Q: What does rev-vdW-DF2//r2SCAN+rVV10 give for the reaction HF(g) → F(surface) + 1/2 H2(g) on initially clean GaAs(110) after adsorption of 1.5 F atoms per nm² (1.35 nm² cell) (remark: r2SCAN+rVV10 missed its lab check on metals; a rebuilt layer, which a real surface needn't reach)?
A: The coverage-averaged reaction energy, 0 → this coverage is -0.40 eV.